Computed values

cuprite (Cu2O), Pt_Cu defect, with the pure elements as reservoirs; r2SCAN with HSE06 band edges (remark: not checked against measurements); E_form (E_F at midgap): 0.84 eV; stable charge state q at midgap E_F: 0.00 e